Computed values

We ran r²SCAN on IrO6Sr4 in R-3c and found that its absolute difference between majority- and minority-spin VBM energies is 0.22 eV and its conduction band edge splitting ΔEc between spin channels is 2.57 eV.